At the r2SCAN level, tetragonal V4WRu5 (P4/mmm, tetragonal) shows a mean Bader atomic volume of vanadium of 9.0 Å3, a mean Bader atomic volume of tungsten of 15.5 Å3 and a mean Bader atomic volume of ruthenium of 17.0 Å3.

At the r2SCAN level, CaMg2WN4 (Pmn21) shows a mean Bader atomic volume of calcium of 12.9 Å3, a mean Bader atomic volume of magnesium of 5.4 Å3, a mean Bader atomic volume of tungsten of 12.2 Å3 and a mean Bader atomic volume of nitrogen of 19.1 Å3.

According to r2SCAN, tetragonal LaHfIr2Al (I-4m2, tetragonal) has a mean Bader atomic volume of lanthanum of 21.2 Å3, a mean Bader atomic volume of hafnium of 14.3 Å3, a mean Bader atomic volume of iridium of 29.8 Å3 and a mean Bader atomic volume of aluminum of 7.9 Å3.

According to r2SCAN, In2Ga7 (P-31m) has a mean Bader atomic volume of indium of 22.9 Å3 and a mean Bader atomic volume of gallium of 19.8 Å3.